Computed values

vdW-DF2 predicts that orthorhombic CrAs in Pnma (remark: in its own antiferromagnetic order) has a net magnetic moment μ of 0.00 μB/atom. As measured, CrAs (zincblende, F-43m) has a saturation moment per atom of 1.5 μB (film, 300 K, epitaxial on GaAs(001), field in plane, SQUID magnetometry).
PBE+D3 gives GdFe3(BO3)4 in R32 (remark: D3 may have made this false) a calculated min. direct gap of 1.06 eV.